{"compound": "orthorhombic MoNiB2", "space_group": "Pnma, no. 62", "system": "(001) surface plane, 13.4 Å film", "method": "DFT-LDA", "calculated band-gap energy [eV]": 0.00}
{"compound": "orthorhombic Hf3ZnO", "space_group": "Cmcm, no. 63", "system": "(110) surface plane, 6.4 Å film", "method": "HSE06 hybrid DFT", "calculated band-gap energy [eV]": 0.00}
{"compound": "Sr3Au2Ge2", "space_group": "C2/m", "system": "(001) surface, 7.2 Å film", "method": "optPBE-vdW", "calculated band-gap energy [eV]": 0.00}
{"compound": "SrCa2Au3", "space_group": "P4/mmm", "system": "(101) surface, 6.9 Å film", "method": "r²SCAN+SOC", "calculated band-gap energy [eV]": 0.00}
{"compound": "InSb3S6", "space_group": "Cmc21", "system": "sheet, 2 layers", "method": "sX-LDA", "calculated band-gap energy [eV]": 1.71}
{"compound": "tetragonal Ir2PdGa3", "space_group": "P4/mmm, no. 123", "system": "(110) surface plane, 8.2 Å film", "method": "HISS", "calculated band-gap energy [eV]": 0.00}
{"compound": "orthorhombic VPd5", "space_group": "Cmmm, no. 65", "system": "(010) surface plane, 22.8 Å film", "method": "HSE06 hybrid DFT", "calculated band-gap energy [eV]": 0.00}
{"compound": "Ag5Se2S", "space_group": "Imm2", "method": "HSE06 hybrid DFT", "calculated band-gap energy [eV]": 0.00}